Simulation summary

The (210) surface of HfCoP (Pnma) was studied in RPBE (remark: on (210), next to Co and Hf), where its dissociative adsorption barrier of gas-phase N2 (RPBE) equals 1.97 eV, its ΔE‡(N2* dissociation, RPBE) equals 2.32 eV and its RPBE energy of the N2 dissociation transition state relative to the gas-phase molecule and clean surface equals 1.97 eV. Within RPBE, the Al2OsRu2Ti(11-20) surface (P-3m1, No. 164) (remark: on (11−20), nearest to Os) is found to have a dissociative adsorption barrier of gas-phase N2 (RPBE) of 0.08 eV.